At the PBE level, Pd3TaTi2Ge3 (space group #38) (+3% biaxial strain in the (100) plane, other dimensions held) shows a DOS within ~0.2 eV of EF of 0.594 states/eV per atom, an elastic strain energy of 29.25 meV/atom and a direction-averaged in-plane stress σip (positive for tension) of 9.159 GPa.
At the r2SCAN level, ZnB4Sn (space group #47) (at 8 GPa) shows a DOS within ~0.2 eV of EF of 0.166 states/eV per atom.
According to r2SCAN, ZnMg2 (space group #139) has a DOS within ~0.2 eV of EF of 0.299 states/eV per atom and an average Fermi velocity of 12.23 10⁵ m/s.
At the r2SCAN level, NbW (space group #65) (on the lattice of WMo) shows a DOS within ~0.2 eV of EF of 0.531 states/eV per atom, an average Fermi velocity of 8.644 10⁵ m/s, a shear modulus (VRH average) of 103.7 GPa, an aggregate Young's modulus Y (VRH) of 281.4 GPa, a Voigt-Reuss-Hill Poisson ratio ν_VRH of 0.356 and a vL (polycrystal) of 5.633 km s⁻¹.
According to MS2, a sheet of Ti2Sn2S7Se has a DOS within ~0.2 eV of EF of 0.109 states/eV per atom.
At the r2SCAN level, Bi2Cd (space group #98) (remark: doubtful) shows a DOS within ~0.2 eV of EF of 0.086 states/eV per atom.
According to r2SCAN, Zn2AuPd4Sc (space group #166) has a DOS within ~0.2 eV of EF of 0.436 states/eV per atom.
According to r2SCAN, SnGaAu4 (space group #146) has a DOS within ~0.2 eV of EF of 0.284 states/eV per atom.
According to LDA, Ag (space group #139) has a DOS within ~0.2 eV of EF of 0.283 states/eV per atom and an average Fermi velocity of 13.81 10⁵ m/s.
According to AM05, ordered Hf0.5Ti0.5B (space group #11) (+0.5% biaxial strain in the (001) plane) has a DOS within ~0.2 eV of EF of 0.513 states/eV per atom.
According to r2SCAN, Pt3Ge (space group #221) (on the lattice of Pt3Sn) has a DOS within ~0.2 eV of EF of 0.386 states/eV per atom, an average Fermi velocity of 3.100 10⁵ m/s, a shear modulus (VRH average) of 33.55 GPa, an aggregate Young's modulus Y (VRH) of 93.86 GPa, a single-crystal elastic constant C11 of 198.0 GPa and a single-crystal elastic constant C12 of 132.5 GPa.
According to PBE, SnCdAs2 (space group #160) has a DOS within ~0.2 eV of EF of 0.180 states/eV per atom and an average Fermi velocity of 3.901 10⁵ m/s.
According to LDA, Nb2WMo2 (space group R-3m) (-3% biaxial strain in the (0001) plane) has a DOS within ~0.2 eV of EF of 0.531 states/eV per atom.
At the r2SCAN level, NiSi2 (space group #225) (at 4 GPa) shows a DOS within ~0.2 eV of EF of 0.273 states/eV per atom and an average Fermi velocity of 7.234 10⁵ m/s.
At the PBE+D3(BJ) level, ZrTe2 (space group #164) (at 3 GPa) shows a DOS within ~0.2 eV of EF of 0.360 states/eV per atom, an average Fermi velocity of 5.820 10⁵ m/s, a shear modulus (VRH average) of 34.33 GPa, an aggregate Young's modulus Y (VRH) of 84.59 GPa, a single-crystal elastic constant C11 of 93.98 GPa and a single-crystal elastic constant C12 of 24.35 GPa.
At the LDA level, Mg2GePBr3 (space group #123) (on the lattice of Mg2SnPBr3) (remark: doubtful) shows a DOS within ~0.2 eV of EF of 0.127 states/eV per atom.
According to PBE, MoZrN2 (space group #187) (+2% biaxial strain in the (0001) plane) has a DOS within ~0.2 eV of EF of 0.267 states/eV per atom, an average Fermi velocity of 2.247 10⁵ m/s, an elastic strain energy of 14.91 meV/atom and a direction-averaged in-plane stress σip (positive for tension) of 10.32 GPa.
At the PBEsol level, a sheet of Re2SSe3 shows a DOS within ~0.2 eV of EF of 0.231 states/eV per atom.
According to LDA+U, BaLaCo2O6 (space group P4/mmm) (no spin) has a DOS within ~0.2 eV of EF of 0.782 states/eV per atom.
At the LDA level, WNbS4 (space group #187) (+1% biaxial strain in the (0001) plane) shows a DOS within ~0.2 eV of EF of 0.437 states/eV per atom.
According to PBEsol, Mn2CaSe3 (space group #164) (remark: not the ground state) has a DOS within ~0.2 eV of EF of 0.340 states/eV per atom, a spin polarisation near the Fermi level of 27.83 % and a largest single-site spin moment (m_max) of 4.163 μ_B.
At the LDA (VWN) level, ordered W1.5Mo0.5Ru (space group #38) (at 16 GPa) shows a DOS within ~0.2 eV of EF of 0.792 states/eV per atom.
At the PBE+SOC level, ordered W0.25Mo0.75 (space group #10) shows a DOS within ~0.2 eV of EF of 0.568 states/eV per atom and an average Fermi velocity of 7.085 10⁵ m/s.
According to rev-vdW-DF2, ScSbSe2Te2 (space group #187) has a DOS within ~0.2 eV of EF of 0.707 states/eV per atom.
According to LDA (VWN), WN (space group #186) has a DOS within ~0.2 eV of EF of 0.693 states/eV per atom and an average Fermi velocity of 3.909 10⁵ m/s.
According to PBEsol, NiCoMn (space group #156) (-1.5% biaxial strain in the (0001) plane) has a DOS within ~0.2 eV of EF of 1.636 states/eV per atom, an average Fermi velocity of 2.562 10⁵ m/s, a spin polarisation near the Fermi level of 1.84 %, a largest single-site spin moment (m_max) of 0.354 μ_B, an elastic strain energy of 8.477 meV/atom and a direction-averaged in-plane stress σip (positive for tension) of -9.049 GPa.
According to r²SCAN+rVV10, NiPtGe2 (space group #31) (+1% biaxial strain in the (001) plane, other dimensions held) has a DOS within ~0.2 eV of EF of 0.319 states/eV per atom.
According to PBEsol, AlCuCo (space group #156) has a DOS within ~0.2 eV of EF of 0.860 states/eV per atom, an average Fermi velocity of 2.594 10⁵ m/s, a spin polarisation near the Fermi level of -47.72 %, a shear modulus (VRH average) of 59.78 GPa, an aggregate Young's modulus Y (VRH) of 158.1 GPa and a single-crystal elastic constant C11 of 244.5 GPa.
At the r2SCAN level, Cu2Co (space group #139) shows a DOS within ~0.2 eV of EF of 0.683 states/eV per atom, an average Fermi velocity of 4.042 10⁵ m/s, a spin polarisation near the Fermi level of -60.06 % and a largest single-site spin moment (m_max) of 1.899 μ_B.
According to LDA, CoRuSi4 (space group #123) (at 4 GPa) has a DOS within ~0.2 eV of EF of 0.391 states/eV per atom.
In the lab, unstrained NiO (rock salt, Fm-3m) shows an ordered moment of 2 μB (for Ni). According to LDA, bunsenite (NiO) (+0.75% biaxial strain in the (001) plane) (remark: not the ground state) has a DOS within ~0.2 eV of EF of 0.960 states/eV per atom, an average Fermi velocity of 4.098 10⁵ m/s and a largest single-site spin moment (m_max) of 0.002 μ_B.
According to LDA, MoAsBr (space group #187) has a DOS within ~0.2 eV of EF of 0.991 states/eV per atom.